Simulation summary

According to DFT (r2SCAN), BaSr₂AgCdS₃F₃ (space group P4̄m2) has a density of 4.97 g/cm³, an energy above competing phases of 26 meV/atom and a cohesive energy of 4.47 eV/atom.